{"formula": "L12 scandium trialuminide", "xc": "PBE", "density of states within about 0.2 eV of the Fermi energy [states/eV per atom]": 0.323, "average band velocity magnitude at E_F [10⁵ m/s]": 7.292}
{"formula": "orthorhombic Al18Ta4WTi", "sg": "Cmmm, no. 65", "xc": "r²SCAN", "heat of formation [eV/atom]": -0.35}
{"formula": "Y3InN4", "sg": "R-3m", "case": "Zr substituting for Y (site 1 of 2), 1 in 12", "xc": "LDA", "remark": "doubtful: it includes the strain energy of another functional's geometry", "energy of substitution [eV]": -0.21}
{"formula": "AuAg", "sg": "P-6m2", "case": "neutral Au-on-Ag antisite, 36-atom cell", "xc": "PBE", "remark": "doubtful", "density of states within about 0.4 eV of the Fermi energy [states/eV per atom]": 0.315}
{"formula": "NiAs-type VP", "sg": "P63/mmc", "case": "(10-10) surface, 10.7 Å film", "xc": "PBEsol", "surface energy σ [J/m^2]": 1.90}
{"formula": "ScAlIn2O6", "sg": "Cm", "xc": "SCAN", "volume [Å^3/atom]": 11.8}
{"formula": "rhombohedral ZrSiC2", "sg": "R3m, no. 160", "xc": "PBEsol", "electron band mass [m_0]": 0.49}
{"formula": "rhombohedral NbTaLi2O6", "sg": "R3, no. 146", "xc": "PBEsol", "mixing energy relative to LiTaO3 and LiNbO3 in the R3c structure [meV/atom]": 1.943}